Calculated properties

Crystal & System & Theory & Remark & ΔE$_{sub}$ [eV] \\
\hline
ScSbSe$_{3}$ & Cd$_\text{Sb}$ in a sheet, 1 of 4 replaced & HSE06 hybrid DFT & doubtful: it includes the strain energy of another functional's geometry & 0.01 \\